Simulation summary

compound, case, theory, remark, result
an O vacancy with added F near the interface of Al2O3 on Ge(001), "0.4 Å into the amorphous Al2O3 from interface 1, the upper (001) face of Ge against Al2O3", r²SCAN, one site in one model; a metastable level in HSE06; includes a wider rearrangement of the stack; its depth differs with its charge; the same calculation in HSE06 missed its lab check, defect level (0/-1) above EV of germanium 0.12 eV
a Ge vacancy near the interface of pseudomorphic Ge on Si(001), "8.0 Å into the Ge from interface 1, at a site bonded to 4 Ge", r²SCAN, one site in one model; one charge is only metastable; the same calculation in HSE06 missed its lab check, defect level (0/-1) above EV of germanium -0.12 eV
an O vacancy near the interface of GeO2 on Ge(111), "0.6 Å into the amorphous GeO2 from interface 1, at a site bonded to 2 Ge", TASK, one site in one model; one charge is only metastable; not converged with the cell's size; the same calculation in HSE06 missed its lab check, defect level (+2/+1) above EV of germanium -0.64 eV; defect level (+2/0) above EV of germanium -1.11 eV